formula & space group & system & method & remark & result \\
\hline
Mg3Zn4O7 & R3m & +3% biaxial strain in the (0001) plane & r2SCAN meta-GGA & - & lattice parameter a 3.322 Å; c lattice constant 53.90 Å; ρ 4.318 g/cm³; average nearest-neighbor distance 1.982 Å; d$_{min}$(Mg–first shell) 1.982 Å; longest Mg bond length in the first coordination shell 2.010 Å \\
CeNI & P4/nmm & - & LDA+SOC & - & computed electronic band gap 0.84 eV \\
SrGeS$_{2}$ & R-3m & - & HSE06 hybrid DFT & - & mean atomic volume 23.8 A^3/atom \\
MnCoB & Ima2 & - & AM05 & - & formation energy -0.38 eV/atom \\
NaAuPbTe$_{2}$ & P2/c & - & optB88-vdW & - & formation energy -0.51 eV/atom \\
Tl2LiAgThO4 & Cm & - & DFT-LDA & doubtful & hole effective mass m$_{h}$* harmonically averaged over directions 1.101 m_0 \\
ZrCr$_{2}$Mn & F-43m & - & HSE06 hybrid DFT & - & average DOS within approximately ±0.2 eV of the Fermi level 0.745 states/eV per atom; average Fermi velocity 3.943 10⁵ m/s \\
Li3CeBi2 & P-3m1 & +1.5% biaxial strain in the (10-10) plane & r²SCAN+SOC & - & largest on-site spin moment 1.019 μB; largest magnitude of the atomic orbital moment μ$_{L}$ 0.229 μB \\